formula & system & theory & remark & result \\
\hline
near-interfacial V_O defect containing 2 added H atoms, a-ZrO2 on a-SiO2 & 1.2 Å into the amorphous ZrO2 from interface 1 & DFT-r2SCAN & one site in one model; the same calculation in HSE06 missed its lab check & transition level above valence band of amorphous ZrO2 (+2/0) 2.73 eV \\
interstitial O near the interface of amorphous ZrO2 on amorphous Al2O3 & 2.7 Å into the amorphous Al2O3 from interface 1, bonded to 1 Al + 1 O at charge +2, bonded to 2 Al + 1 Zr at charge -2 & DFT-r2SCAN & one site in one model; not converged with the cell's size; its depth differs with its charge; the same calculation in HSE06 missed its lab check & transition level above valence band of amorphous ZrO2 (0/-1) 0.54 eV; transition level above valence band of amorphous ZrO2 (-1/-2) 1.03 eV \\